{"formula": "gaseous iPrCpH", "case": "name: 1-isopropylcyclopentadiene", "xc": "G0W0@ωB97X-D3(BJ)//ωB97X-D3(BJ)", "EB of occupied level 13 (numbered from the HOMO, degenerate levels grouped) [eV]": 17.3, "EB of occupied level 14 (numbered from the HOMO, degenerate levels grouped) [eV]": 18.0, "EB of occupied level 15 (numbered from the HOMO, degenerate levels grouped) [eV]": 19.7}
{"formula": "gaseous BMe2(StBu)", "case": "name: (tert-butanethiolato)dimethylborane", "xc": "G0W0@ωB97X-D3(BJ)//ωB97X-D3(BJ)", "EB of occupied level 13 (numbered from the HOMO, degenerate levels grouped) [eV]": 18.2}
{"formula": "gaseous MoCl3(NH2)", "case": "name: amidotrichloromolybdenum", "xc": "G0W0@ωB97X-D3(BJ)//ωB97X-D3(BJ)", "remark": "not checked against measurements", "EB of occupied level 13 (numbered from the HOMO, degenerate levels grouped) [eV]": 13.7, "EB of occupied level 14 (numbered from the HOMO, degenerate levels grouped) [eV]": 15.1, "EB of occupied level 15 (numbered from the HOMO, degenerate levels grouped) [eV]": 17.8, "EB of occupied level 16 (numbered from the HOMO, degenerate levels grouped) [eV]": 24.6, "EB of occupied level 17 (numbered from the HOMO, degenerate levels grouped) [eV]": 27.2}
{"formula": "gaseous PFCl", "case": "name: chlorofluorophosphorus", "xc": "G0W0@ωB97X-D3(BJ)//ωB97X-D3(BJ)", "remark": "not checked against measurements", "EB of occupied level 13 (numbered from the HOMO, degenerate levels grouped) [eV]": 21.1, "EB of occupied level 14 (numbered from the HOMO, degenerate levels grouped) [eV]": 26.4, "EB of occupied level 15 (numbered from the HOMO, degenerate levels grouped) [eV]": 38.3}